| compound | symmetry | system | method | remark | result |
|---|---|---|---|---|---|
| KVCl6 | F-43m | neutral Cl vacancy, 32-atom cell | r2SCAN | - | total magnetization of the cell 1 Bohr magnetons; maximum site-projected spin moment 0.717 Bohr magnetons |
| GaS2 | P-1 | two-dimensional (2D) nanosheet, 2 monolayers | HSE06+D3 | - | theoretical E_g (direct) 2.236 eV; orientationally averaged effective hole mass (harmonic average) 2.386 m0 |
| Ca2PdAgP2 | Amm2 | - | r2SCAN | - | theoretical E_gap 0.00 eV |
| MgCd2S2Te | P3m1 | (11-20) surface, 10.6 Å film | HSE06 | - | surface formation energy 0.28 J m⁻² |
| Rh8Cu | I4/mmm | (110) surface, 11.3 Å film | PBEsol | - | surface formation energy 2.75 J m⁻² |
| Zr2Ni2Sn | P42/mnm | (100) face, film thickness 14.0 Å | HSEsol | - | theoretical E_gap 0.00 eV |
| rocksalt CrN | Fm-3m | (001) face, film thickness 6.1 Å | PBEsol+SOC | not the ground state | near-Fermi-level density of states (DOS, window half-width ≈ 0.2 eV) 0.776 states/eV per atom; maximum site-projected spin moment 1.964 Bohr magnetons; magnitude of the largest atomic orbital magnetic moment 0.032 Bohr magnetons |
| double perovskite Sr2AlTaO6 | Fm-3m | Pt substituting for Al, 1 in 4 | HSE06 | doubtful | total magnetization of the cell 1 Bohr magnetons; maximum site-projected spin moment 0.692 Bohr magnetons |
| Na3LaCl6 | R-3 | (11-20) face, film thickness 10.5 Å | HSE06 | - | electron affinity χ 2.15 eV |
| La2Pd6Al | P-3m1 | - | PBEsol | - | near-Fermi-level density of states (DOS, window half-width ≈ 0.4 eV) 0.297 states/eV per atom |
| Sc2Mn2CSi2 | I4/mmm | - | PBEsol | - | c13 54.68 GPa; c33 302.4 GPa; c44 68.56 GPa; maximum site-projected spin moment 0.506 Bohr magnetons; Poisson's ratio (Voigt–Reuss–Hill average) 0.234; longitudinal wave velocity of the polycrystalline aggregate 7.931 km s⁻¹ |
| AuBiAs | P213 | (001) face, film thickness 13.1 Å | r2SCAN | - | mean distance to the closest neighbouring atom 2.643 Å; slab thickness d between the centres of the outermost atoms 11.46 Å; shortest nearest-neighbor distance 2.534 Å |